Task: estimate the DFT (PBEsol) result for the hafnium nitride Hf₃N₂ (R3m).
Answer: density of states within about 0.2 eV of the Fermi energy 0.588 states/eV per atom

Q: What does MS2 give for the titanium tantalum niobium carbide TiTaNbC₃ (I4mm) (+1.6% biaxial strain in the (001) plane, other dimensions held)?
A: The density of states within about 0.2 eV of the Fermi energy is 0.332 states/eV per atom.

Task: estimate the DFT (PBEsol) result for intermetallic NbAg₇ (Im-3m).
Answer: density of states within about 0.2 eV of the Fermi energy 1.653 states/eV per atom

Q: What does DFT (PBE) give for Zr₂MoCN₂ (P3m1)?
A: The density of states within about 0.2 eV of the Fermi energy is 0.404 states/eV per atom.

Task: estimate the DFT (PBE) result for Sn (R-3).
Answer: density of states within about 0.2 eV of the Fermi energy 0.218 states/eV per atom and relative energy E_rel (reference: P63/mmc structure) 67.98 meV/atom

Q: What does DFT-LDA give for the indium antimonide In₃Sb (Pmm2) (-1.2% biaxial strain in the (100) plane) (remark: doubtful)?
A: The density of states within about 0.2 eV of the Fermi energy is 0.488 states/eV per atom, the Fermi velocity averaged over the Fermi surface is 7.957 10⁵ m/s and the strain energy is 2.467 meV/atom.

Task: estimate the DFT (PBEsol) result for the zirconium nickel silicide Zr₃NiSi₄ (Pm).
Answer: density of states within about 0.2 eV of the Fermi energy 0.535 states/eV per atom

Task: estimate the rVV10 result for OsIrS4 (P2/m) (at 1 GPa).
Answer: density of states within about 0.2 eV of the Fermi energy 0.892 states/eV per atom

Q: What does TPSS give for the hafnium titanium nitride HfTi₃N₄ (Cmmm) (+2% biaxial strain in the (100) plane)?
A: The density of states within about 0.2 eV of the Fermi energy is 0.427 states/eV per atom.

Task: estimate the r2SCAN meta-GGA result for the titanium tantalum silicide TiTaSi₄ (F222) (+4.5% uniaxial strain along [100]).
Answer: density of states within about 0.2 eV of the Fermi energy 0.244 states/eV per atom, strain energy 29.34 meV/atom and uniaxial normal stress (compression negative) 13.90 GPa

Task: estimate the PW91 result for intermetallic ZrCuPb (P6₃/mmc) (+1.2% biaxial strain in the (0001) plane).
Answer: density of states within about 0.2 eV of the Fermi energy 0.416 states/eV per atom, strain energy 3.304 meV/atom and average in-plane stress (σxx + σyy)/2 (tensile > 0) 1.925 GPa

Task: estimate the DFT (PBEsol) result for a 2D slab of MoReSe₃S (-1.2% uniaxial strain along a shortest lattice vector).
Answer: density of states within about 0.2 eV of the Fermi energy 0.418 states/eV per atom, strain energy 1.403 meV/atom and 2D uniaxial stress σ (positive in tension) -1.377 N/m

Task: estimate the DFT (PBE) result for Ga3InN4 (Pm-3m).
Answer: density of states within about 0.2 eV of the Fermi energy 0.059 states/eV per atom

Task: estimate the DFT (PBE) result for La2CuAl (P4/mmm) (-0.5% uniaxial strain along [001]).
Answer: density of states within about 0.2 eV of the Fermi energy 0.872 states/eV per atom, Fermi velocity averaged over the Fermi surface 3.193 10⁵ m/s, strain energy 0.121 meV/atom and uniaxial normal stress (compression negative) -0.234 GPa

Task: estimate the r2SCAN meta-GGA result for ZrMo₃C₂N₂ (P-3m1) (+3% biaxial strain in the (11-20) plane).
Answer: density of states within about 0.2 eV of the Fermi energy 0.385 states/eV per atom, strain energy 35.79 meV/atom and average in-plane stress (σxx + σyy)/2 (tensile > 0) 17.04 GPa

Q: What does DFT-LDA give for the cobalt palladium nickel germanide CoPdNi₂Ge₄ (Pm) (on the lattice of PtPdNi2Ge4) (remark: doubtful: the average over energy may be far from the value at the Fermi level itself, and can even change the other way)?
A: The density of states within about 0.2 eV of the Fermi energy is 0.374 states/eV per atom.